DFT results

orthorhombic PdRbCsGe₂ [Pmma], (103) facet | r2SCAN+rVV10 | E_surf: 0.36 J m⁻²